| Compound | Space group | Case | Theory | Remark | Result |
|---|---|---|---|---|---|
| low-cristobalite SiO2(101) carrying 4.9 single (Q³) SiOH groups per 100 Å² | - | reaction O-Hf(OiPr)3* → O-Hf(OH)(OiPr)2* + MeCH=CH2 (alkene elimination; following O-H* + Hf(OiPr)4 → O-Hf(OiPr)3* + iPrOH; the grafted Hf is bonded to one O and one OH of the surface), A_cell = 1.63 nm² | transition-state theory on rev-vdW-DF2//r2SCAN+rVV10 | not checked against measurements | log10 of the barrier-crossing rate constant (k in s⁻¹) at 100 °C -6.1; log10 of the barrier-crossing rate constant (k in s⁻¹) at 200 °C -2.2; log10 of the barrier-crossing rate constant (k in s⁻¹) at 300 °C 0.4; log10 of the barrier-crossing rate constant (k in s⁻¹) at 400 °C 2.3 |
| GeTe | R3m | polar rhombohedral structure, in biaxial tension in (0001), equal strains in the plane, free along its normal | HSE06 on r2SCAN geometries | past the first instability in r2SCAN; on a coarse k-mesh that may miss the band edges | band gap at the r2SCAN maximum stress 0.79 eV |